DFT-r2SCAN predicts that Ta6CrRh (space group I4/mmm, #139) has a bandwidth of hyperbolic dispersion of 0.00 eV and an average interband ε₂ between 800 and 2500 nm of 51.
r2SCAN+rVV10 gives CrHf3Se8 (space group R-3m) a bulk elastic modulus of 34 GPa.
DFT-r2SCAN predicts that Ba2AgAl3Sn4 (space group P-4m2, #115) has a reflectance (λ = 450 nm) of 58 %, a reflectance (λ = 550 nm) of 56 %, a reflectance (λ = 633 nm) of 55 % and a reflectance (λ = 650 nm) of 55 %.
r2SCAN+U gives Y2MnSbO7 (space group Imma) a convex hull distance ΔE_hull of 8 meV per atom, a density of 5.79 g/cm^3 and a ΔEf with SOC of -2.871 eV atom⁻¹.
r2SCAN+U predicts that Li2Mn2OF6 (space group P-1, #2) has a fully spin-polarised energy range at the top of the valence band of 1.61 eV and a fully spin-polarised energy range at the bottom of the conduction band of 2.05 eV.
r2SCAN+U predicts that LaYTi2O6 (space group Pmc21, #26) has an average La Bader charge of 2.10 e, an average Y Bader charge of 2.23 e, an average Ti Bader charge of 2.04 e and an average O Bader charge of -1.40 e.
DFT-r2SCAN predicts that Sc6Ge2SbSe3 (space group C2/m, #12) has a CIELAB lightness L* of 69, a redness (a*) of 3, a b* value of 2 and a CIE 1976 a,b chroma of 3.
DFT-r2SCAN predicts that CoRh3Pt12 (space group P4/mmm, #123) has a DOS at the Fermi level of 1.24 per eV per atom.
r2SCAN+rVV10 gives ordered ZnI0.5Br1.5 (space group Pmm2, #25) a V/N of 29.9 Å3/atom.
r2SCAN+rVV10 gives K3Bi2NpTe6 (space group C2/m, #12) a ΔE to next VB (same spin) of 0.08 eV.
DFT-r2SCAN gives VWB2 (space group Pmc21) an ε′(633 nm) of -0.95 and an ε″(633 nm) of 22.
DFT-r2SCAN gives La2Pt2Al (space group C2/c) an Im ε_inter at ħω = 0.5 eV of 82, an Im ε_inter at ħω = 0.75 eV of 56, an Im ε_inter at ħω = 1 eV of 45, an Im ε_inter at ħω = 1.25 eV of 35, an Im ε_inter at ħω = 1.5 eV of 27 and an Im ε_inter at ħω = 2 eV of 16.
DFT-r2SCAN predicts that ScZr2B6 (space group P6/mmm, #191) has a V/N of 10.2 Å3/atom.
r2SCAN+rVV10 gives SrEuAu2Sb2 (space group P-3m1, #164) an Im ε_inter at ħω = 0.5 eV of 17, an Im ε_inter at ħω = 0.75 eV of 17, an Im ε_inter at ħω = 1 eV of 11, an Im ε_inter at ħω = 1.25 eV of 8.1, an Im ε_inter at ħω = 1.5 eV of 7.0 and an Im ε_inter at ħω = 2 eV of 23.
DFT-r2SCAN predicts that CaRhIn (space group Pnma, #62) has a σ_abs/V for a small spherical nanoparticle in water at λ = 400–700 nm of 21 μm²/μm³ and a σ_abs/V for a small spherical nanoparticle in water at λ = 700–1350 nm of 5.6 μm²/μm³.
DFT-r2SCAN gives Pd5InSn (space group P4/mmm, #123) a V/N of 17.3 Å3/atom.
DFT-r2SCAN gives Ti8Al4CO3 (space group P-3m1, #164) a titanium 3d density of states at the Fermi energy per eV per titanium atom of 0.94, an aluminum 3p density of states at the Fermi energy per eV per aluminum atom of 0.083, a carbon 2p density of states at the Fermi energy per eV per carbon atom of 0.025 and an oxygen 2p density of states at the Fermi energy per eV per oxygen atom of 0.19.
DFT-r2SCAN predicts that Ca2La2Y3 (space group Cmmm) has a shortest La–Y bond length of 3.38 angstrom, a NN Y–Y separation of 3.43 angstrom and a NN Ca–Ca separation of 3.51 angstrom.
DFT-r2SCAN gives SrCuGa4 (space group Cmcm, #63) a σ_abs/V for a small spherical nanoparticle in water at λ = 400–700 nm of 12 μm²/μm³ and a σ_abs/V for a small spherical nanoparticle in water at λ = 700–1350 nm of 2.8 μm²/μm³.
DFT-r2SCAN gives Sr2GeO4 (space group P21/c, #14) a VB1–VB2 splitting of 0.00 eV.
r2SCAN+rVV10 predicts that WO2F2 (space group Pmc21, #26) has a cohesive energy with SOC of 5.67 eV atom⁻¹.
DFT-r2SCAN gives Nb3V (space group Fm-3m, #225) an average volume of niobium atoms by Bader partitioning of 18.3 Å3 and an average volume of vanadium atoms by Bader partitioning of 13.8 Å3.
DFT-r2SCAN gives Sr4CaAg2 (space group P21/m, #11) a V/N of 39.5 Å3/atom.
r2SCAN+rVV10 predicts that La4SnSb2 (space group I-42d, #122) has a DOS at the Fermi level of 1.09 per eV per atom.
DFT-r2SCAN predicts that Sr3Ga2Sn4 (space group C2/m) has an ε′(633 nm) of 8.6 and an ε″(633 nm) of 22.
r2SCAN+rVV10 gives Sb2S3 (space group P21/c, #14) a shear elastic modulus of 14.1 GPa, a Young's modulus of 34.3 GPa, a Poisson ratio (ν) of 0.21, a density of 4.32 g/cm^3, a B of 15.9 GPa and a universal anisotropy index (5G_V/GR + KV/KR − 6) of 2.1. In the lab, Sb2S3 (Pnma) shows a density of 4.6 g/cm³ (293 K) and a bulk modulus of 26.9 GPa.
DFT-HSE06 gives FeVSe4 (space group P21/m) a computed electronic band gap of 0.00 eV.
r2SCAN+U gives CaFeGe2O6 (space group P21/c, #14) a V/N of 11.9 Å3/atom.
r2SCAN+U predicts that Ra2FePuO6 (space group Fm-3m) has an average Ra Bader charge of 1.62 e, an average Fe Bader charge of 1.93 e, an average Pu Bader charge of 2.50 e and an average O Bader charge of -1.28 e.
DFT-r2SCAN predicts that Cs2NaAmF6 (space group Fm-3m, #225) has an average Cs Bader charge of 0.91 e, an average Na Bader charge of 0.91 e, an average Am Bader charge of 2.23 e and an average F Bader charge of -0.83 e.
DFT-r2SCAN predicts that Mg3Rh2Ga (space group Fd-3m, #227) has a DOS at the Fermi level of 0.34 per eV per atom.
r2SCAN+rVV10 gives TaNb2VTe8 (space group R3m) a DOS at the Fermi level of 0.39 per eV per atom.